DFT results

Calculations on gaseous SiH3(OH) (name: silanol) with binary-encounter-Bethe (BEB) theory on Hartree-Fock orbitals with an ωB97M-V threshold (remark: not checked against measurements) yield a maximum total electron-impact ionization cross section of 5.76 Å² and an electron energy at the ionization cross section maximum of 76 eV. Calculations on gaseous TaF4(NHMe) (name: tetrafluoro(methylamido)tantalum) with binary-encounter-Bethe (BEB) theory on Hartree-Fock orbitals with an ωB97M-V threshold (remark: not checked against measurements; Hartree-Fock's electronic state may differ from DFT's) yield a maximum total electron-impact ionization cross section of 11.4 Å² and an electron energy at the ionization cross section maximum of 106 eV. With binary-encounter-Bethe (BEB) theory on Hartree-Fock orbitals with an ωB97M-V threshold, we obtain for gaseous TeOBr (name: bromooxotellurium) (remark: not checked against measurements) a maximum total electron-impact ionization cross section of 9.40 Å² and an electron energy at the ionization cross section maximum of 66 eV. With binary-encounter-Bethe (BEB) theory on Hartree-Fock orbitals with an ωB97M-V threshold, we obtain for gaseous Ir(iPr-amd)(CO)2 (name: dicarbonyl(N,N'-diisopropylacetamidinato)iridium) (remark: not checked against measurements; Hartree-Fock's electronic state may differ from DFT's) a maximum total electron-impact ionization cross section of 34.3 Å² and an electron energy at the ionization cross section maximum of 80 eV.